DFT results

Compound  Symmetry  System  Functional  Remark  Result
amorphous SiO<sub>2</sub> surface model (OH coverage = 4.1 nm⁻²)  -  band of the Si-Cl stretch of Cl bonded to Si (one mode per cell) at the reacting site after the step O-H* + SiMe3Cl → O-SiMe2Cl* + CH4, 1.5 nm² per periodic cell  r2SCAN+rVV10  not checked against measurements; one small patch, and a learned potential made the glass; the product may have lower forms; less sure, as it couples to atoms that were held  I<sub>IR</sub> per cell (E ⊥ surface) 2.7 km/mol
m-hafnium oxide  -  (Zr<sub>Hf</sub> + N<sub>i</sub>) complex, charge +2, spin 1/2, about C1 symmetry, nucleus: Hf with 7 O at 2.03 to 2.43 Å, 3.28 Å from the atom with the most spin  r2SCAN on HSE06 geometries  -  integrated spin magnetization in the atom's Voronoi volume 0.008 electrons
indium zinc oxide (amorphous, 1 In per 2 Zn)  -  O atom (bonded to 1 In and 3 Zn at 1.93 to 2.47 Å), defect-free, melt-quenched sample 4  r²SCAN  such values missed their lab check; a learned potential made the glass  ¹⁷O QCC (C_Q) -1.71 MHz; EFG tensor asymmetry 0.64
baddeleyite (zirconia)  -  (Si<sub>Zr</sub> + Sr<sub>Zr</sub>) complex, charge -1, spin 1/2, about C1 symmetry, nucleus: O with 3 Zr at 2.03 to 2.14 Å, 2.68 Å from the atom with the most spin  HSE  this charge is never the stable one  smallest-magnitude principal value of the ¹⁷O hyperfine tensor -1.74 MHz; principal component of A(¹⁷O) with the second-largest magnitude -1.82 MHz; ¹⁷O principal hyperfine coupling constant (largest in magnitude) -17.5 MHz; core spin-polarisation contribution to A<sub>iso</sub>(¹⁷O) 4.22 MHz
C (carbon)  Fd-3m  (v<sub>C</sub> + v<sub>C</sub>) complex, spin state with total moment 0 μB for defect charge +2 and 1 μB for defect charge +1  DD-r2SCAN  -  generalised configuration coordinate offset ΔQ between the +2 and +1 charge states 0.40 amu^½ Å; largest atom displacement on changing charge state, +2/+1 0.04 Å